Relaxed structures from a DFT study of Hf on Ga's site near the interface of amorphous HfO2 on amorphous InGaZnO4

They can include metastable forms and reference structures, such as a clean host or a free molecule. Learned potentials proposed many of the starting structures, and made any amorphous part.

A periodic cell (Ga39Hf81In40O320Zn40, charge +1), relaxed in HSE06:
520
Lattice="11 11 0 -11 11 0 0 0 26.3517" pbc="T T T"
O 7.946 12.077 0.046
O -4.927 8.427 0.114
O 6.064 8.424 0.107
O -3.087 12.093 0.078
In 1.719 9.324 0.243
In -9.276 9.333 0.256
O 4.367 5.729 0.432
O 4.368 16.751 0.426
O -5.783 11.103 0.486
O 5.192 11.104 0.487
Ga 0.847 4.318 0.701
O -7.554 8.305 0.665
O 3.434 8.286 0.662
Ga 0.859 15.345 0.721
In -1.356 2.058 0.935
O -0.612 5.591 0.872
In -1.415 13.135 0.931
O -0.613 16.62 0.876
Zn -5.75 13.039 1.011
Zn 5.208 13.039 1.017
O 0.205 7.956 1.123
O 0.187 18.986 1.139
O -3.314 9.812 1.522
O 7.692 9.781 1.498
Zn -4.023 7.444 1.552
Zn 6.982 7.515 1.601
O -3.803 5.391 1.665
O -3.806 16.441 1.68
In -6.121 9.575 1.815
In 4.825 9.571 1.806
In -1.294 9.491 1.861
O -10.236 10.294 1.889
O 0.727 10.291 1.856
In -9.083 12.038 1.907
In 1.872 12.036 1.919
In -1.288 20.517 1.919
O 0.733 2.804 1.96
O 1.844 5.344 1.965
Zn 7.27 11.593 2.022
O 0.753 13.847 1.995
O 1.841 16.386 1.975
Zn -3.711 11.612 2.094
Ga -1.994 5.487 2.22
In 3.632 6.611 2.188
O 3.629 13.148 2.22
O -7.345 13.17 2.2
Ga -1.991 16.537 2.226
In 3.635 17.626 2.176
O -2.225 7.432 2.306
O -4.412 13.423 2.425
O 6.6 13.397 2.388
O -2.229 18.453 2.36
Ga 0.655 6.741 2.456
Ga 0.657 17.787 2.482
O -1.759 3.644 2.643
O -1.76 14.703 2.642
O 9.271 11.836 2.675
O -1.765 11.947 2.725
O -5.63 7.744 2.755
O 5.344 7.754 2.776
O 3.183 10.435 2.827
O -7.753 10.475 2.809
Zn 2.964 3.801 2.88
Zn 2.936 14.79 2.881
Zn -4.797 15.238 2.888
Zn 6.205 15.203 2.908
O 1.981 7.811 3.11
O 2.006 18.84 3.114
O -5.117 10.839 3.428
O 5.853 10.826 3.367
O 4.509 15.901 3.443
O 4.519 4.902 3.464
O -0.533 5.908 3.622
Ga -9.294 9.637 3.57
Ga 1.603 9.603 3.562
Zn 4.236 11.912 3.705
Zn -6.712 11.968 3.706
O -0.521 16.951 3.653
In 0.103 3.817 3.783
Zn 8.146 13.417 3.826
In 0.096 14.864 3.805
O -0.706 9.29 3.925
Zn -2.836 13.493 3.865
O -0.728 20.269 3.976
O -9.771 11.612 4.109
O 1.187 11.617 4.095
O -3.318 5.971 4.51
In -1.881 7.585 4.511
O 1.992 4 4.562
In 10.211 11.335 4.624
In -0.829 11.369 4.611
O 1.992 15.046 4.574
O -3.337 16.981 4.582
In -1.887 18.577 4.594
In -5.18 7.175 4.702
In 5.779 7.157 4.729
Ga 6.839 10.36 4.817
Ga -4.156 10.372 4.897
O 3.663 6.806 4.952
O -3.71 8.636 5.001
O 7.263 8.63 4.999
O 6.78 14.275 5.02
O 3.713 17.875 4.95
O -4.172 14.264 5.112
O -0.757 2.603 5.202
O 8.176 11.659 5.205
O -0.803 13.703 5.241
O -2.814 11.646 5.304
O 2.005 9.417 5.417
O -8.839 9.49 5.401
O -7.222 12.735 5.399
O 3.727 12.681 5.392
In 3.635 4.801 5.536
In 3.665 15.864 5.485
Ga -3.721 4.808 5.881
Zn 5.421 13.167 6.036
Ga -3.732 15.823 5.956
Ga 2.954 8.004 6.093
Ga -7.965 8.067 6.122
In -8.948 11.625 6.072
In 1.976 11.64 6.067
Zn -5.537 13.161 6.106
O -5.329 5.638 6.282
O 5.953 11.1 6.271
O -5.385 16.599 6.31
O -5.018 11.088 6.379
O -1.089 7.484 6.459
O -0.062 10.751 6.518
O -0.005 21.673 6.537
O -1.12 18.484 6.579
O 4.695 8.5 6.673
O -6.234 8.506 6.757
Zn 0.356 8.795 6.765
Ga -0.335 3.03 6.942
Zn 0.347 19.753 6.875
Ga 7.723 11.988 7.037
Ga -0.389 14.116 6.989
Ga -3.254 11.991 7.134
O 0.069 4.747 7.43
O -2.676 4.888 7.402
O 1.802 7.418 7.383
Ga 4.804 10.185 7.382
O 1.84 18.484 7.381
Ga -6.132 10.164 7.518
O 3.32 15.503 7.482
O -2.695 15.925 7.489
O 1.017 1.891 7.604
O 3.268 4.437 7.551
Ga -1.24 6.076 7.584
O 0.979 12.95 7.579
O 0.015 15.815 7.589
O -1.797 2.155 7.742
Zn -5.362 7.008 7.674
Zn 5.467 6.991 7.677
O -7.871 10.75 7.711
O 3.065 10.722 7.676
O 6.471 13.249 7.673
O -4.514 13.246 7.765
O -1.802 13.2 7.827
Ga -1.307 17.157 7.81
O 8.419 10.6 8.008
Zn 1.761 16.614 7.976
Zn 1.746 5.59 8.067
O -2.563 10.622 8.155
In 10.357 11.364 8.424
In -0.614 11.403 8.456
O 7.108 7.319 8.641
O -3.78 7.324 8.712
O 0.534 9.51 8.848
In -3.18 3.41 8.912
O 5.654 10.427 8.961
In -3.178 14.493 8.993
O 0.536 20.556 9.04
Zn 2.1 2.196 9.134
O -5.259 10.438 9.1
Zn 2.052 13.2 9.112
Ga 4.261 15.487 9.139
Ga 4.196 4.494 9.212
O 4.407 6.427 9.195
In 7.399 9.248 9.158
Ga -8.657 9.976 9.216
Ga 2.324 9.968 9.22
O 4.606 17.389 9.188
O -0.788 6.642 9.338
In -3.461 9.218 9.342
Zn 5.489 12.366 9.44
Zn -5.447 12.417 9.499
O 3.934 13.666 9.507
O -7.037 13.64 9.579
O -0.935 17.813 9.566
O -7.309 8.879 9.817
O 6.124 15.433 9.947
O -4.954 15.472 9.925
O 2.462 16.377 9.937
O 3.554 8.873 10.002
O 2.365 5.341 10.093
Ga -0.159 8.301 10.077
O -8.715 11.406 10.334
O 2.113 11.437 10.257
O 7.177 12.894 10.262
O -0.876 0.971 10.378
In 6.175 6.572 10.442
O -0.92 11.914 10.43
O -3.807 13.005 10.358
Ga 3.288 18.089 10.371
In -4.616 6.526 10.511
Ga 3.068 7.099 10.53
O -2.024 3.922 10.626
O 8.956 9.464 10.634
O -1.773 8.999 10.652
Hf -0.204 19.477 10.711
Ga -1.381 5.636 10.786
O -2.083 15.084 10.799
O 1.4 2.694 10.92
O 1.354 13.731 10.889
O 6.319 8.73 11.016
Ga -6.161 9.833 10.985
O 1.324 7.844 11.08
O -4.642 8.734 11.148
Ga 4.781 9.814 11.138
Ga -1.467 16.866 11.138
O 1.695 18.827 11.073
O 4.959 11.629 11.266
In 8.343 11.583 11.32
O -5.906 11.587 11.416
In -2.679 11.678 11.417
Ga 1.738 15.422 11.375
Zn 0.712 0.755 11.454
In 3.344 12.84 11.55
Ga 1.692 4.359 11.609
O -2.822 6.403 11.613
Zn 0.638 11.548 11.564
In -7.536 12.822 11.606
Zn 6.857 14.298 11.673
Zn -4.08 14.46 11.74
O -3.182 17.378 11.664
O -6.422 6.687 11.83
O 4.449 6.687 11.848
O -0.007 5.151 11.895
O 0.127 16.139 11.921
O 3.415 14.938 12.106
O 3.451 3.877 12.184
O -0.972 18.458 12.307
In 8.061 8.511 12.409
O 0.485 20.755 12.367
In -1.105 3.167 12.491
In -1.063 14.216 12.48
In -2.432 8.42 12.604
O 0.272 9.914 12.589
O -7.201 9.267 12.655
O 4.1 9.342 12.79
Ga 1.965 19.575 12.83
Ga 4.43 5.194 12.89
O 8.035 13.126 12.851
O -3.009 13.165 12.943
Ga 4.473 16.168 12.854
Ga 1.023 8.288 12.974
O -2.893 10.489 13.045
O 7.679 10.529 12.96
O -0.097 1.467 13.143
O 6.17 15.446 13.101
O -0.165 12.543 13.202
O -4.864 15.492 13.178
Zn -5.603 8.12 13.27
O 2.667 11.993 13.303
O -0.645 7.444 13.364
O -8.21 12.011 13.398
O 1.97 6.676 13.469
Zn 5.338 8.165 13.545
O 2.027 17.786 13.526
O 1.136 3.867 13.579
Zn -3.271 5.751 13.687
O 1.203 14.846 13.746
Zn -3.297 16.822 13.698
O -3.871 7.581 13.774
O 7.075 7.644 13.949
Zn 10.593 10.61 13.897
O -1.556 15.681 13.913
O -1.616 4.562 13.976
Zn -0.725 10.719 13.972
Hf 0.204 5.686 14.126
Hf 0.428 16.602 14.095
Zn 3.231 10.295 14.178
Zn -7.516 10.377 14.293
Hf 1.515 2.115 14.476
Hf 1.487 13.029 14.526
Hf 7.432 11.889 14.561
O 4.25 5.54 14.715
Hf -3.534 12.016 14.655
O 4.307 16.544 14.674
O 1.806 8.826 14.774
O 1.965 19.913 14.777
O 5.675 13.217 15.056
O -5.286 13.298 15.12
O -6.277 8.319 15.172
O 9.102 10.866 15.152
Hf 2.937 7.117 15.297
Hf 3.063 18.147 15.348
O 4.638 8.22 15.391
O -2.018 10.916 15.419
Hf 5.651 15.191 15.39
Hf -5.321 15.272 15.41
O -10.25 11.277 15.466
O 0.674 11.276 15.529
O -3.667 5.141 15.622
O -3.618 16.192 15.613
O -4.894 10.863 15.702
O 8.466 13.303 15.676
O -2.489 13.403 15.726
O 1.621 5.62 15.829
O 6.142 10.799 15.752
O -0.678 17.035 15.795
O 0.157 2.735 15.929
O -0.826 5.977 15.899
O -8.073 13.646 15.86
O 2.947 13.612 15.854
O 1.755 16.618 15.852
O 0.178 13.748 15.994
O 3.351 10.753 16.055
Hf -1.781 15.324 16.142
Hf -1.841 4.228 16.179
O -7.555 10.752 16.166
Hf -0.979 1.125 16.484
Hf 4.567 12.236 16.535
Hf -0.966 12.169 16.609
Hf -6.42 12.318 16.575
Hf -5.164 9.062 16.728
Hf 1.292 9.704 16.75
Hf 5.86 9.008 16.79
Hf -9.673 9.729 16.751
O -3.488 8.091 16.921
O 7.525 7.985 16.961
O -0.224 8.241 17.135
O -0.177 19.24 17.123
O 2.363 7.823 17.164
O 2.41 18.866 17.155
O 5.385 15.261 17.319
Hf 0.557 6.381 17.437
O -5.552 15.306 17.358
Hf 0.626 17.393 17.427
Hf 1.775 3.351 17.49
Hf 1.8 14.352 17.479
O -0.132 4.308 17.633
O -0.103 15.368 17.618
O 10.519 10.597 17.741
O -5.941 7.396 17.784
O -0.494 10.599 17.838
O -2.717 4.612 17.931
O 5.104 7.403 17.941
O -2.645 15.67 17.91
Hf -4.263 6.106 18.139
O -5.105 12.482 18.072
O 5.887 12.469 18.052
Hf -1.94 19.721 18.147
O -1.628 1.95 18.23
Hf -1.964 8.764 18.152
Hf -4.238 17.116 18.194
O -1.656 12.973 18.323
O -7.491 13.305 18.271
O 3.494 13.261 18.265
O -8.74 10.261 18.38
O 2.271 10.254 18.36
O 2.084 5.144 18.548
O -5.843 9.896 18.522
O 5.123 9.92 18.508
O 7.989 10.378 18.507
O -3.012 10.424 18.588
O 2.116 16.151 18.555
O 1.075 1.986 18.683
O 1.05 13.015 18.686
Hf -7.428 8.517 19.027
Hf 3.549 8.501 19.035
O -2.891 7.186 19.189
Hf -5.751 14.229 19.188
Hf 5.238 14.204 19.158
O -2.858 18.196 19.246
Hf -1.179 3.738 19.282
O -0.413 6.135 19.306
Hf -1.14 14.766 19.282
O -0.392 17.159 19.304
Hf 9.712 11.389 19.594
O -5.171 5.305 19.671
O 1.681 7.776 19.721
Hf 6.335 11.244 19.736
Hf -1.311 11.411 19.671
Hf 2.579 11.842 19.691
Hf -8.414 11.856 19.702
O -5.151 16.297 19.73
O 1.696 18.787 19.702
Hf -4.66 11.249 19.772
O -0.976 20.041 19.933
O -1.017 8.956 19.982
O -4.141 13.52 20.206
O 6.864 13.522 20.181
Hf 1.371 5.766 20.372
O -6.418 12.283 20.382
O 4.588 12.27 20.372
Hf 1.393 16.787 20.368
O -2.365 4.764 20.5
O -2.361 15.752 20.492
O -6.703 7.593 20.639
O -7.959 9.933 20.619
O 3.03 9.931 20.62
O -10.443 11.18 20.606
O 0.546 11.165 20.618
O -1.266 2.162 20.695
O 0.403 4.033 20.714
O 4.275 7.601 20.674
O 0.422 15.059 20.723
O -1.262 13.199 20.758
O -6.821 14.832 20.806
O 4.201 14.824 20.797
Hf -1.746 6.668 20.898
O 8.139 11.141 20.873
O -2.874 11.179 20.949
Hf -1.725 17.633 20.925
Hf 0.816 20.14 21.038
Hf 0.799 9.121 21.051
O -4.988 9.919 21.448
O 6.017 9.915 21.439
O -8.711 13.005 21.399
O 2.298 13.002 21.389
Hf 4.673 5.723 21.608
Hf 4.673 16.722 21.594
Hf -3.455 3.573 21.749
O 0.155 7.014 21.746
O 0.17 18.03 21.74
Hf -3.438 14.568 21.77
Hf 0.385 2.228 21.857
O -3.058 7.822 21.875
Hf 0.408 13.25 21.879
O -3.031 18.812 21.877
O 2.545 5.922 21.977
O 2.558 16.938 21.978
O -4.491 5.227 22.273
Hf -6.791 9.236 22.263
Hf 4.206 9.232 22.258
Hf -6.854 13.339 22.335
Hf 4.15 13.334 22.33
O -4.484 16.221 22.292
Hf -3.076 9.771 22.407
Hf 7.93 9.768 22.366
O 2.093 8.682 22.601
O -0.908 9.558 22.581
O 2.1 19.693 22.598
O -0.89 20.548 22.557
O -2.067 5.589 22.83
O -2.056 16.572 22.829
O -6.935 11.235 22.853
O 4.073 11.234 22.85
O 6.193 13.442 22.898
O -4.817 13.451 22.903
O -5.907 7.394 23.084
O 5.1 7.391 23.095
O -2.211 2.842 23.178
O 4.156 4.291 23.223
O 4.153 15.284 23.214
O -2.25 13.867 23.256
O 0.616 0.812 23.443
Hf 1.544 6.956 23.441
Hf 1.548 17.97 23.444
O 0.435 3.384 23.515
O 0.612 11.826 23.459
O 0.426 14.398 23.532
Hf -3.75 6.729 23.564
Hf -3.746 17.729 23.562
O -2.473 11.106 24.037
O 8.536 11.11 23.987
O -3.751 8.775 24.114
O 7.254 8.777 24.091
Hf -1.293 4.401 24.3
O -7.729 13.114 24.308
O 3.263 13.112 24.304
Hf -1.298 15.417 24.346
Hf -0.583 10.418 24.383
Hf -0.575 21.399 24.361
O -7.01 9.28 24.5
O 3.984 9.278 24.502
Hf 7.393 12.96 24.53
O 0.103 6.01 24.575
O -4.859 11.331 24.595
O 6.144 11.324 24.599
Hf -3.657 13.002 24.582
O 0.105 17.027 24.577
O 2.964 6.348 24.694
O 2.964 17.359 24.693
O -5.106 5.867 24.891
O 0.631 8.628 24.893
Hf -6.853 11.245 24.882
Hf 4.144 11.247 24.881
O -5.099 16.868 24.898
O 0.646 19.63 24.897
Hf 1.212 2.056 24.985
Hf 1.211 13.065 25.007
Hf 3.985 4.363 25.184
O -2.492 6.395 25.226
Hf 3.983 15.372 25.178
O -2.479 17.377 25.217
Hf -6.409 7.439 25.316
Hf 4.588 7.434 25.315
O -2.82 3.653 25.449
O -2.786 14.648 25.559
Hf -0.828 7.265 25.844
Hf -3.698 10.04 25.792
Hf 7.306 10.015 25.772
O -5.449 14.103 25.764
O 5.517 14.118 25.792
Hf -0.824 18.282 25.849
O -0.156 0.763 25.916
O -0.298 3.303 25.917
O -1.677 9.243 25.894
O -0.181 11.8 25.934
O -0.275 14.332 25.939
O -1.683 20.236 25.854
O 2.233 3.696 25.99
O 2.242 14.704 26.007
O -8.593 11.376 26.131
O 2.392 11.372 26.128
Zn -4.196 4.769 26.23
Zn -4.174 15.817 26.246
